[r²SCAN+rVV10] shorted MIM capacitor with a wurtzite Al0.67Sc0.33N(0001) dielectric and Pt(111) electrodes, 8 cation planes thick, ordered alloy with zigzag chains of the rarer cation, at +2% biaxial strain, fcc Pt strained to fit the film, abrupt single-domain model, at the interface that the polarization points away from (remark: not checked against measurements): area-normalised count of contacts from film nitrogen to electrode platinum = 10.4 per nm², shortest N(film)–Pt(electrode) distance = 2.09 angstrom, average contact length d_avg from nitrogen in the film to platinum in the electrode = 2.13 angstrom, area-normalised count of contacts from film scandium to electrode platinum = 13.9 per nm², shortest Sc(film)–Pt(electrode) distance = 2.65 angstrom, average contact length d_avg from scandium in the film to platinum in the electrode = 3.29 angstrom
[r²SCAN+rVV10] shorted MIM capacitor with a wurtzite AlN(0001) dielectric and Pt(111) electrodes, 8 cation planes thick, fcc Pt strained to fit the film, abrupt single-domain model, at the interface that the polarization points away from (remark: not checked against measurements; an electrode reconstructed): area-normalised count of contacts from film nitrogen to electrode platinum = 12.0 per nm², shortest N(film)–Pt(electrode) distance = 2.16 angstrom, average contact length d_avg from nitrogen in the film to platinum in the electrode = 2.17 angstrom, area-normalised count of contacts from film aluminum to electrode platinum = 28.0 per nm², shortest Al(film)–Pt(electrode) distance = 2.78 angstrom, average contact length d_avg from aluminum in the film to platinum in the electrode = 3.00 angstrom